PBE+D3(BJ) predicts that a neutral tellurium vacancy (VTe) (site 2 of 6) in Sb2STe2 in P3m1, no. 156 (supercell of 45 atoms) has an average nearest-neighbor outward relaxation at the defect site of -0.176 Å and a largest displacement magnitude among host-lattice atoms of 0.324 Å.
GGA-PBE predicts that the (010) surface of SnGeSeTe in Cm (4.2 Å film) has an E_vac − E_CBM of 3.84 eV.
PBE+D3(BJ) gives a phosphorus-for-selenium substitution (PSe) (site 1 of 4) in ordered In0.75Ga0.25Se in P3m1, no. 156 (1 in every 16 substituted) (remark: doubtful: the moment doesn't fit the electron count, so bands are partly filled on this k-mesh) a M_tot per cell of 0.556 μB and a maximum site-projected spin moment of 0.055 μB.
PBE0@PBE predicts that ordered HfSi0.5Ge0.5O4 in Cm, no. 8 has a calculated bandgap of 6.81 eV.
PBE+D3(BJ) predicts that a selenium-for-iodine substitution (SeI) in MoPI in P63mc, no. 186 (Se doping level: 12.5%) has a unit cell dimension a of 3.322 Å, a c-axis length of 12.35 Å, an average distance from the dopant site to its 3 nearest neighbors of 2.548 Å and a relative variation of the volume per atom of -1.098 %.
optB86b-vdW+U predicts that TiNbO4 in Cmmm has a density of electronic states g(E) within roughly 0.2 eV on either side of the Fermi level of 0.524 states/eV per atom.
SevenNet-0 (machine-learned potential) predicts that a neutral vanadium vacancy (Vac_V) in VPtSi in F-43m, no. 216 (24-atom supercell, referenced to the pure elements) has a ΔEf of 0.59 eV.
PBE+D3(BJ) gives a sheet of In3Ga3S2Se4 in Cm (1 layer) a heat of formation of -0.47 eV atom⁻¹.
GGA-PBE predicts that the (100) facet of MnP (manganese monophosphide) in Pnma, no. 62 (5.1 Å thick) (remark: doubtful: it includes the strain energy of another functional's geometry) has a specific surface energy of 2.32 J m-2.
vdW-DF gives the (110) SrZn2N2 surface in P2/m, no. 10 (7.6 Å thick) (remark: doubtful: it includes the strain energy of another functional's geometry) a specific surface energy of 0.46 J m-2.
r²SCAN gives the (110) ordered Hf0.5Ti0.5Si2 surface in F222, no. 22 (8.5 Å thick) a specific surface energy of 2.20 J m-2.
PET-MAD-S 1.6+D3(BJ) (machine-learned potential) gives ordered InTe0.25Se0.25S0.5 in Cm, no. 8 a K0 of 26 GPa.
GGA-PBE predicts that the (110) MgLuLi2 surface in Fm-3m, no. 225 (10.0 Å thick) has a work function of 3.22 eV.
GGA-PBEsol predicts that TaP (tantalum monophosphide) in I41md, no. 109 has a heat of formation of -1.02 eV atom⁻¹.
DFT-LDA gives a zinc-for-aluminum substitution (ZnAl) (site 2 of 6) in ordered Ga0.25Al0.75N in Pm, no. 6 (1 in every 12 substituted) (remark: doubtful: it includes the strain energy of another functional's geometry) a substitution energy E_sub of 4.55 eV.
r²SCAN predicts that a chlorine-for-sulfur substitution (ClS) in pyrite-type nickel disulphide (1 in every 16 substituted) has a density of electronic states g(E) within roughly 0.4 eV on either side of the Fermi level of 0.673 states/eV per atom.
RPBE+D3 gives the (11-20) Al3P2As surface in P3m1, no. 156 (9.9 Å thick) (remark: doubtful: it includes the strain energy of another functional's geometry) a specific surface energy of 0.98 J m-2.
PBE+D3(BJ) predicts that a sheet of 2H-SnS2 in P-3m1 (1 layer) has a calculated bandgap of 1.57 eV. In experiments on SnS2 (P-3m1), the band gap is 2.27 eV (monolayer).
WC predicts that WMoC in P3m1, no. 156 (remark: doubtful: it includes the strain energy of another functional's geometry) has a heat of formation of -0.10 eV atom⁻¹.
r²SCAN gives Sb substituting for Mg (next to 1 S and 3 Te) in Mg3S2Te in P3m1 (1 in 12) a unit cell dimension a of 4.164 Å, a c-axis length of 10.67 Å, an average distance from the dopant site to its 4 nearest neighbors of 2.998 Å and a relative variation of the volume per atom of 2.530 %.
GGA-PBE predicts that Ta2Si (ditantalum silicide) in I4/mcm, no. 140 has a density of electronic states g(E) within roughly 0.2 eV on either side of the Fermi level of 0.530 states/eV per atom.
GGA-PBE gives the (110) surface of TiMo4 in I4/m (15.0 Å film) a work function of 3.90 eV.
r2SCAN+SOC predicts that the (010) HfZrTiN3 surface in Imm2, no. 44 (6.7 Å thick) has a density of electronic states g(E) within roughly 0.2 eV on either side of the Fermi level of 0.365 states/eV per atom.
GGA-PBEsol gives a substitutional platinum atom (PtMo) in Mo (molybdenum) in Im-3m, no. 229 (1 in every 32 substituted) a unit cell dimension a of 3.127 Å, an average distance from the dopant site to its 8 nearest neighbors of 2.771 Å and a relative variation of the volume per atom of -0.073 %.